DFT results

HSE06 fit to orders, Monte Carlo gives Sr3Cu2Tc3O10 (P1) (transition: Néel) an antiferromagnetic ordering temperature T_N by HSE06 total-energy mapping of 798 K.